Al₆BAs₇ (R3m), substitutional Si impurity at the B site (SiB), site fraction 1/4 / DFT-r2SCAN (remark: doubtful: the moment doesn't fit the electron count, so bands are partly filled on this k-mesh) / computed HOMO-LUMO gap 0.000 eV
FrTlCl₃ (R3̄) / DSH / computed HOMO-LUMO gap 2.404 eV
In₄Ga₃P₆As (R3m), substitutional Si impurity at the P site (SiP) (site 1 of 6), site fraction 1/18 / r²SCAN+rVV10 / computed HOMO-LUMO gap 0.000 eV
Sn₃S₄Se₂, substitutional As impurity at the Se site (AsSe) in a sheet, 25% As substitution / PBEsol+D3 / computed HOMO-LUMO gap 0.000 eV
Cs₃TeO₄F (P4̄3m), neutral F interstitial (Fᵢ), 36-atom simulation cell / DFT-r2SCAN / computed HOMO-LUMO gap 1.403 eV
YPS (Pnma), substitutional Ti impurity at the Y site (TiY) (site 2 of 2), site fraction 1/16 / DFT-r2SCAN / computed HOMO-LUMO gap 0.000 eV
antiperovskite Ca3SnO (Pm-3m), Bi substituting for Sn, 25% Bi / DFT-PBEsol / computed HOMO-LUMO gap 0.000 eV
Sb2S3, neutral Sb vacancy (site 2 of 2) in a sheet, 30-atom cell / DFT-HSE06 (remark: doubtful: a missing or small moment may come from starting with too little spin, or none) / computed HOMO-LUMO gap 0.000 eV
ZnIn₂SnAs₄ (I4̄2m), substitutional P impurity at the As site (PAs), site fraction 1/16 / BEEF-vdW / computed HOMO-LUMO gap 0.000 eV
Ga₆NP₃As₂ (Pm) / DFT-HSE06 / computed HOMO-LUMO gap 0.197 eV / computed widest gap in the density of states around EF 0.210 eV
Cs₂PtP₂ (C2/c), substitutional Se impurity at the P site (SeP), site fraction 1/12 / PBE0 / computed HOMO-LUMO gap 1.726 eV / net magnetic moment of the simulation cell (spin only) 1 μ_B / maximum local spin moment 0.273 μ_B
WAlO₄ (C2/m), substitutional Co impurity at the Al site (CoAl), 25% Co substitution / DFT (LDA) (remark: doubtful: the moment doesn't fit the electron count, so bands are partly filled on this k-mesh) / computed HOMO-LUMO gap 0.000 eV